Calculations on MgSnPAs (#160) with DFT-PBEsol yield a heat of formation of -0.17 eV atom⁻¹.
With DFT-PBEsol, we obtain for WCu intermetallic (#51) a heat of formation of 0.36 eV atom⁻¹.
Calculations on the tungsten titanium oxide WTi3O8 (#21) with DFT-PBEsol yield a heat of formation of -2.81 eV atom⁻¹.
With r2SCAN+rVV10, we obtain for Sn2PbSi (P21/m) (remark: doubtful: it includes the strain energy of another functional's geometry) a heat of formation of 0.21 eV atom⁻¹.
Calculations on the lanthanum lead tin oxide La2PbSnO6 (#87) with DFT-PBE yield a heat of formation of -2.22 eV atom⁻¹.
With PBE+D3(BJ), we obtain for the tungsten bismuth bromide WBiBr (#187) a heat of formation of 0.43 eV atom⁻¹.
Calculations on Ag3Au3Sn2 intermetallic (#187) with DFT (LDA) (remark: doubtful: it includes the strain energy of another functional's geometry) yield a heat of formation of -0.05 eV atom⁻¹.
Calculations on ordered Rb0.5K0.5CdF3 (#225) with MS2 (remark: doubtful: it includes the strain energy of another functional's geometry) yield a heat of formation of -2.34 eV atom⁻¹.
With PET-OMAD-S (machine-learned potential), we obtain for ordered W0.5Mo0.5Si2 (#67) a heat of formation of -0.52 eV atom⁻¹.
Calculations on the titanium cobalt germanide Ti4Co7Ge6 (#229) with DFT-PBE yield a heat of formation of -0.51 eV atom⁻¹.
With DFT-r2SCAN, we obtain for AuAgSn2 intermetallic (#156) a heat of formation of -0.04 eV atom⁻¹.
With PET-OMAD-S (machine-learned potential), we obtain for GeSi2N4 (#9) a heat of formation of -0.82 eV atom⁻¹.